Calculated properties

Formula	System	Functional	Remark	Isotropic ²⁹Si hyperfine coupling a [MHz]	Axial ²⁹Si hyperfine coupling b (A∥ = a + 2b) [MHz]
4H-silicon carbide	Pd atom occupying a Si lattice site, 4H polytype, charge -2, spin 1, on the hexagonal site of Si, about C3v symmetry, nucleus: Si with 4 C at 1.81 to 1.91 Å, 3.1 Å from the atom with the most spin, mean of 3 alike	r2SCAN on HSE06 geometries	the ground state is unsure; the isotropic part lacks core polarization	6.38	-0.41
c-silicon	Au at a substitutional site adjacent to vanadium at an interstitial site, charge +2, spin 1, about C2v symmetry, nucleus: Si with 4 Si at 2.35 to 2.36 Å, 4.8 Å from the atom with the most spin, mean of 2 alike	r2SCAN on HSE06 geometries	the isotropic part lacks core polarization	-9.32	0.66